Formula  Space group  Case  Functional  Remark  Result
rhombohedral Sb2Te3  R-3m  interstitial Cr  DD-RSH-CAM  -  d_min(Cr–Te), q = +2 2.85 angstrom; d_min(Cr–Te), q = +1 2.89 angstrom
monoclinic BiSbTe3  P2/m  chromium atom occupying a bismuth lattice site, chemically ordered alloy  DD-RSH-CAM  this charge state isn't settled  d_min(Cr–Te), q = -1 2.87 angstrom; off-center distance of the Cr dopant, charge state -1 0.22 angstrom
sphalerite zinc telluride  -  chromium atom occupying a zinc lattice site  HSE06  -  d_min(Cr–Te), q = +1 2.64 angstrom; off-center distance of the Cr dopant, charge state +1 0.06 angstrom; d_min(Cr–Te), q = 0 2.66 angstrom; off-center distance of the Cr dopant, charge state 0 0.02 angstrom
alpha-GeTe  R3m  Cr on Ge's site  DD-RSH-CAM  -  d_min(Cr–Te), q = 0 2.84 angstrom; off-center distance of the Cr dopant, charge state 0 0.21 angstrom; d_min(Cr–Te), q = -1 2.91 angstrom; off-center distance of the Cr dopant, charge state -1 0.15 angstrom
rhombohedral Bi2Te3  R-3m  interstitial Cr  HSE06  -  d_min(Cr–Te), q = +2 2.84 angstrom; d_min(Cr–Te), q = +1 2.90 angstrom
α-diarsenic tritelluride  C2/m  chromium atom occupying an arsenic lattice site, Wyckoff letter i, multiplicity 4, bonded to 6 Te, mean bond length 2.87 Å  HSE06  -  d_min(Cr–Te), q = 0 2.70 angstrom; off-center distance of the Cr dopant, charge state 0 0.13 angstrom